Calculated properties

1. P212121 BaGeO3(001) on R-3c AlF3(0001): r2SCAN+rVV10 with HSE06 band edges valence offset (film less substrate) 4.06 eV, conduction offset (film less substrate) -1.18 eV
2. Pm-3m SrTl(100) on Pnnm PtO2(110): r2SCAN+rVV10 shortest distance across 2.29 Å, interface dipole -4.61 eV
3. cubic TmAu(100) deposited on emplectite BiCuS2(100): r2SCAN+rVV10 (remark: this method failed a lab check: work of separation) work of separation 3.12 J/m²
4. thorium dioxide (110) (fluorite structure) with a zirconium(0001) overlayer: r2SCAN+rVV10 spacing 2.40 Å
5. I4/mcm CoSn2(100) on P63/mmc Ru(10-10), fit 3: r2SCAN+rVV10 work of separation 2.89 J/m², shortest distance across 2.57 Å, contact potential -0.459 eV
6. Fm-3m ScAs(100) on I4/mcm Zr2Ni(101), fit 3: r2SCAN+rVV10 work of separation 2.07 J/m², shortest distance across 2.36 Å, contact potential 0.707 eV
7. cubic zinc selenide (110) on a tetragonal zinc tin phosphide (110) substrate: r2SCAN+rVV10 with HSE06 band edges valence offset (film less substrate) -0.534 eV, conduction offset (film less substrate) 0.0901 eV
8. Pm-3m ScPt3(100) on F-43m AlSb(100): r2SCAN+rVV10 (remark: this method failed a lab check: work of separation) work of separation 3.35 J/m²
9. Pm-3m TbZn(110) on Im-3m Ra(110): r2SCAN+rVV10 work of separation 1.12 J/m², shortest distance across 3.60 Å, contact potential 1.25 eV
10. orthorhombic barium titanate (100) on a rhombohedral LaCuO2(01-12) substrate: r2SCAN+rVV10 with HSE06 band edges valence offset (film less substrate) -1.61 eV, conduction offset (film less substrate) -1.91 eV
11. orthorhombic LaAsTe(101) on a silicon carbide (100) [F-43m] substrate: r2SCAN+rVV10 with HSE06 band edges valence offset (film less substrate) 1.56 eV, conduction offset (film less substrate) -0.213 eV
12. tetragonal praseodymium oxyiodide (001) deposited on cubic indium phosphide (110), coincidence cell 2: r2SCAN+rVV10 work of separation 0.237 J/m², shortest distance across 3.60 Å, interface dipole -0.422 eV
13. monolayer molybdenum ditelluride stacked on monolayer tungsten sulfoselenide: r2SCAN+rVV10 with HSE06 band edges (remark: this method failed a lab check: barrier for holes) hole barrier from the lower sheet into the upper -0.780 eV
14. W(110) on ZrSiO4(101) (zircon structure): r2SCAN+rVV10 with HSE06 band edges electron barrier 2.22 eV
15. fluorite-type nickel disilicide (111) deposited on cubic calcium fluoride (111): r2SCAN+rVV10 shortest distance across 2.24 Å, interface dipole 1.95 eV
16. hexagonal YCuO2(11-20) on a cubic barium stannate (100) substrate: r2SCAN+rVV10 with HSE06 band edges valence offset (film less substrate) 2.04 eV, conduction offset (film less substrate) 3.38 eV
17. lead(100) contact to 1L arsenene: r2SCAN+rVV10 unrelaxed work of separation 0.343 J/m², spacing 3.20 Å, work function of the contact 3.98 eV, change of vacuum level on adding the sheet 0.225 eV
18. cadmium selenide (000-1) with a zirconium diboride overlayer: DFT (r2SCAN) interface energy 0.604 J/m²
19. BaCuScTe3 (#63): DFT (r2SCAN) shear modulus 23 GPa, Young's modulus 59 GPa
20. L12 ScRh3(111) deposited on fcc rhodium(111): r2SCAN+rVV10 work of separation 5.00 J/m², shortest distance across 2.66 Å, contact potential -0.857 eV
21. PtSe2 on SnS2: r2SCAN+rVV10 binding energy 13.2 meV/Å², spacing 3.45 Å, interface dipole 0.0370 eV
22. fcc copper(100) deposited on tetragonal dihafnium silicide (001): r2SCAN+rVV10 work of separation 3.61 J/m², shortest distance across 2.58 Å, contact potential 0.255 eV
23. orthorhombic dicalcium silicate (100) deposited on cubic gallium antimonide (110): r2SCAN+rVV10 work of separation 0.391 J/m², shortest distance across 1.95 Å, interface dipole -1.00 eV
24. tetragonal AlGaAs2(100) [zincblende (110)] deposited on cubic barium stannate (110): r2SCAN+rVV10 work of separation 1.93 J/m², shortest distance across 1.79 Å, interface dipole 0.969 eV
25. cubic NbRuSb(100) on a PbFCl-type barium hydride chloride (001) substrate: r2SCAN+rVV10 with HSE06 band edges valence offset (film less substrate) 2.72 eV, conduction offset (film less substrate) -0.716 eV
26. rhombohedral NaRhO2(0001) deposited on cubic gallium arsenide (110): r2SCAN+rVV10 work of separation 0.553 J/m², shortest distance across 2.84 Å, interface dipole -2.12 eV
27. PtSeTe on BiTeI: HSE06 with r2SCAN's spin-orbit shift (remark: unreliable, as it has next to no gap) calculated lower sheet's gap 1.17 eV, calculated upper sheet's gap 1.13 eV
28. monoclinic niobium pentoxide (100) on a tetragonal Ba2ZrO4(110) substrate: r2SCAN+rVV10 with HSE06 band edges valence offset (film less substrate) -0.532 eV, conduction offset (film less substrate) -1.04 eV
29. η′-Cu6Sn5(100) deposited on cubic hafnium oxide (110): r2SCAN+rVV10 shortest distance across 1.91 Å, interface dipole 1.14 eV
30. rhombohedral PdCoO2(0001) deposited on β-Ta2N(11-2-1), coincidence cell 2: r2SCAN+rVV10 work of separation 5.46 J/m², shortest distance across 2.47 Å, contact potential 0.210 eV
31. P4/nmm CuMnAs(110) on P63/mmc Ti2GaN(0001): r2SCAN+rVV10 work of separation 3.55 J/m², shortest distance across 2.53 Å, contact potential -0.718 eV
32. rhombohedral cadmium cyanamide (01-12) deposited on γ-Bi2MoO6(110): r2SCAN+rVV10 work of separation 0.549 J/m², shortest distance across 2.24 Å, interface dipole -0.199 eV